Calculated properties

SrGa2H2 (P-3m1), neutral H interstitial, 30-atom cell / PBE+D4 / density of states within about 0.4 eV of the Fermi energy: 0.104 states/eV per atom
Ba1 Mo1 O4 Sr1 (I4mm, no. 107) / DFT (r2SCAN) / density of states within about 0.4 eV of the Fermi energy: 0.348 states/eV per atom
O4 Ta1 V1 (Cmmm, no. 65) / DFT (PBEsol) / density of states within about 0.4 eV of the Fermi energy: 0.502 states/eV per atom / spin polarisation near the Fermi level: 87.30 % / largest on-site spin moment: 1.361 Bohr magnetons
Sr2N (R-3m) / DFT (PBE) / density of states within about 0.4 eV of the Fermi energy: 0.340 states/eV per atom
C1 Hf2 N1 (R-3m, no. 166), neutral V_C defect, 28-atom cell / TPSS / density of states within about 0.4 eV of the Fermi energy: 0.246 states/eV per atom
C3 Mo2 Nb3 Ti1 (P3m1, no. 156), Ta_Ti defect, 1 in 4 / DFT (PBE) / density of states within about 0.4 eV of the Fermi energy: 0.502 states/eV per atom
A15 Cr3Si, Nb_Cr defect, 4.17% Nb / DFT (PBE) / density of states within about 0.4 eV of the Fermi energy: 0.665 states/eV per atom
Al5 Rh2 Ru3 (C2/m, no. 12) / DFT (r2SCAN) (remark: doubtful) / density of states within about 0.4 eV of the Fermi energy: 0.396 states/eV per atom
orthorhombic TiNiSi (Pnma, no. 62), Al_Si defect, 1 in 8 / DFT (PBEsol) / density of states within about 0.4 eV of the Fermi energy: 0.592 states/eV per atom
Cd1 Pb1 Se2 (P4/mmm, no. 123) / DFT (PBE) / density of states within about 0.4 eV of the Fermi energy: 0.158 states/eV per atom
C15 SrPd2, Ba_Sr defect, 12.5% Ba / DFT (PBEsol) / density of states within about 0.4 eV of the Fermi energy: 0.443 states/eV per atom
hcp Pd, neutral H_i defect, 36-atom cell / AM05 (remark: doubtful) / density of states within about 0.4 eV of the Fermi energy: 1.609 states/eV per atom
ZrNbC2 (R-3m) / DFT (PBEsol) / density of states within about 0.4 eV of the Fermi energy: 0.315 states/eV per atom
TaV2 (I41/amd), Hf substituting for V, under -1.5% of biaxial strain in the (001) plane, 6.25% Hf / DFT (PBEsol) (remark: doubtful: the average over energy may be far from the value at the Fermi level itself, and can even change the other way) / density of states within about 0.4 eV of the Fermi energy: 1.015 states/eV per atom
rutile-type RuO2, neutral O_i defect, 24-atom cell / DFT (PBEsol) / density of states within about 0.4 eV of the Fermi energy: 0.625 states/eV per atom
Cu2 Sb2 Sr1 (P4/nmm, no. 129), Au_Cu defect (5-fold site), 25% Au / DFT (PBEsol) / density of states within about 0.4 eV of the Fermi energy: 0.285 states/eV per atom